Compound & Symmetry & Case & Theory & Remark & Result & measured \\
\hline
SrAl2HfO6 & I-42m & - & MACE-MPA-0 (machine-learned potential) & - & cell volume per atom 10 Å³/atom & - \\
K2PdBr4 & P4/mmm & - & DFT (PBE) & - & formation enthalpy -1.3 eV/atom & formation enthalpy = -1.346 eV/atom \\
GaSb (gallium(III) antimonide) & Pmmn, no. 59 & - & DFT (PBE) & - & density ρ 6.572 g cm⁻³; mean nearest-neighbour (NN) spacing 2.886 Å; cell length a 4.064 Å; cell parameter along the c axis 4.173 Å; average distance from the Ga site to its 6 nearest neighbors 2.920 Å & GaSb (sphalerite, F-43m): density = 5.619 g/cm³ \\
BGaP$_2$ & P3m1, no. 156 & -1% uniaxial strain along [0001] & DFT (PBE) & - & lowest zone-center optical phonon frequency (negative if imaginary) 117.1 cm⁻¹ & - \\
magnesium mercury sulfide (MgHg$_2$S$_3$) & P3m1, no. 156 & - & DFT-LDA & without LO-TO splitting & highest-frequency Γ mode without LO–TO splitting 356 cm⁻¹ & - \\
lithium indium bismuth sulfide (Li$_2$InBiS$_4$) & C2/m, no. 12 & - & DFT (PBEsol) & - & formation enthalpy -0.8 eV/atom & - \\
hafnium tin sulfide (HfSnS$_4$) & P3m1, no. 156 & - & PBE+D3(BJ) & - & conduction-band effective mass 0.55 m_0 & - \\
lead copper oxide (PbCu$_2$O$_2$) & I4$_1$/amd, no. 141 & - & revPBE & - & conduction-band effective mass 0.37 m_0 & - \\
VReS2Te2 & Pm & in the MoReS2Te2 lattice & r2SCAN+rVV10 & - & average DOS within approximately ±0.4 eV of the Fermi level 0.504 states/eV per atom & - \\
scheelite-type yttrium vanadate & I4$_1$/a, no. 88 & - & DFT (PBE) & doubtful: it includes the strain energy of another functional's geometry & formation enthalpy -3.0 eV/atom & - \\
GeHf$_3$O$_8$ & P$\bar{4}$m2, no. 115 & - & MACE-MPA-0 (machine-learned potential) & - & cell volume per atom 11 Å³/atom & - \\
ordered PbS$_{0.25}$Se$_{0.75}$ & P4/mmm, no. 123 & -4.5% uniaxial strain along [001] & DFT (PBEsol) & - & calculated bandgap energy 0.0 eV & - \\
Ti-W-Co compound Ti$_3$WCo$_8$ & R3m, no. 160 & - & EAM (force field) & - & modulus of rigidity (Hill average) 71.50 GPa; Young's modulus (Voigt–Reuss–Hill average) 188.8 GPa; stiffness matrix element C11 278.1 GPa; stiffness matrix element C12 128.4 GPa; stiffness matrix element C13 118.9 GPa; stiffness matrix element C33 286.2 GPa & - \\
indium gallium arsenide (InGa$_5$As$_6$) & Cm, no. 8 & - & MACE-MPA-0 (machine-learned potential) & - & cell volume per atom 25 Å³/atom & - \\
Au$_3$S$_2$TaTe$_2$ & Cmm2, no. 35 & -0.8% biaxial strain in the (010) plane & DFT-LDA & - & hole eff. mass (directional harmonic avg.) 0.275 m_0; strain energy 1.015 meV atom⁻¹; avg. in-plane stress (+ = tension) -0.734 GPa & - \\
TiCrAlC & P-3m1 & P3m1 order with 17% unlike pairs & DFT (PBEsol) & - & formation enthalpy -0.5 eV/atom & - \\
Cd$_2$S$_2$SeZn & P3m1, no. 156 & - & PBE0 & - & calculated E$_g$ (direct) 2.927 eV & - \\
GeSi3 & P-4m2 & - & DFT (PBEsol) & - & cell length a 3.878 Å; cell parameter along the c axis 5.482 Å; density ρ 3.160 g cm⁻³; mean nearest-neighbour (NN) spacing 2.366 Å & - \\
GeS & P63/mmc & - & rVV10 & - & density ρ 4.053 g cm⁻³; mean nearest-neighbour (NN) spacing 2.783 Å; cell length a 3.822 Å; cell parameter along the c axis 6.783 Å; minimum distance from Ge to any other atom 2.783 Å & GeS (amorphous): density = 3.31 g/cm³ (freshly precipitated powder) \\
Li2TiSiO5 & P4/nmm & - & r2SCAN meta-GGA & - & cell volume per atom 10 Å³/atom & - \\
Al$_2$Ga$_4$N$_3$Sb$_3$ & Cm, no. 8 & - & DFT (PBEsol) & - & cell volume per atom 18 Å³/atom & - \\
ordered ScGa$_{0.5}$Al$_{0.5}$O$_3$ & Cm, no. 8 & - & r2SCAN+rVV10 & doubtful: it includes the strain energy of another functional's geometry & formation enthalpy -3.2 eV/atom & - \\
MgSnO$_3$ (magnesium metastannate) & R32, no. 155 & at 5 GPa & r2SCAN meta-GGA & - & cell volume per atom 11 Å³/atom & - \\
TaNbCN & P4/mmm & - & MACE-MPA-0 (machine-learned potential) & - & cell volume per atom 11 Å³/atom & - \\